First-principles data

| crystal | system | theory | remark | result |
|---|---|---|---|---|
| O vacancy with added 2 F near the interface of SiO2 on Si0.75Ge0.25(001) strained to Si | 0.3 Å into the Si0.75Ge0.25 from interface 1 | HSE06 | one site in one model; one charge is only metastable; includes a wider rearrangement of the stack; this method missed its lab check | transition level above valence band of Si0.75Ge0.25 (+2/+1) -0.04 eV; transition level above valence band of Si0.75Ge0.25 (+2/0) -0.74 eV; transition level above valence band of Si0.75Ge0.25 (+1/0) -1.44 eV |
| Si vacancy with added 2 H near the interface of pseudomorphic Si0.75Ge0.25 on Si(001) | 3.4 Å into the Si from interface 1 | HISS | one site in one model; one charge is only metastable; the same calculation in HSE06 missed its lab check | transition level above valence band of Si0.75Ge0.25 (+2/+1) -0.31 eV; transition level above valence band of Si0.75Ge0.25 (-1/-2) 1.32 eV |